crystal & space group & theory & zz component of the Cu electric-field-gradient tensor in its principal axis system [×10²¹ V/m²] & η$_{Q}$(Cu) & magnitude of the Cu quadrupole coupling constant [MHz] & highest Cu NQR frequency [MHz] & zz component of the Te electric-field-gradient tensor in its principal axis system [×10²¹ V/m²] & η$_{Q}$(Te) \\
\hline
BaYCuTeSe2 & Cmcm & r²SCAN+rVV10 & 1.35 & 0.60 & 7.16 & 3.79 & -10.0 & 0.29 \\